When layered perovskite neodymium dititanate is calculated with r²SCAN+U, the formation energy from the elements is -3.6 eV/atom.
We ran r2SCAN on the (111) surface of La3CoCu (P-1) (no spin) and found that its work function Φ is 2.6 eV.
We ran r²SCAN+rVV10 on monoclinic CoH6C4O6 (No. 14) and found that its formation energy from the elements is -0.8 eV/atom.
We ran r2SCAN on tetragonal BeCu2GeS4 (No. 82) and found that its calculated band gap Eg is 1.3 eV.
When Na2H4Te2O7 (P-1) is calculated with r2SCAN, the magnetic moment per atom is 0.0 μB per atom.
When the (40-1) surface of PtIn (C2/m) is calculated with r2SCAN, the specific surface energy is 1.1 J/m^2.
When monoclinic Al2Ga2Mn3 (No. 12) is calculated with r2SCAN, the compression modulus is 99 GPa.
When the (1 1 0) facet of cubic Co2HgS4 (No. 227) (no spin) is calculated with r²SCAN+rVV10 (remark: may be polar), the specific surface energy is 1.1 J/m^2.